First-principles data

Calculations on MgZrN2 [R-3m] (-1% biaxial strain in the (0001) plane) with MACE-MPA-0+D3(BJ) (machine-learned potential) yield an energy difference ΔE with respect to the unstrained lattice of 3.437 meV atom⁻¹ and an average in-plane normal stress (+ tensile, − compressive) of -4.963 GPa.
Calculations on Ca2MgPAs [Cmc2_1, #36] (+2.4% biaxial strain in the (010) plane, other dimensions held) with DFT (LDA) yield an energy difference ΔE with respect to the unstrained lattice of 10.19 meV atom⁻¹ and an average in-plane normal stress (+ tensile, − compressive) of 2.854 GPa.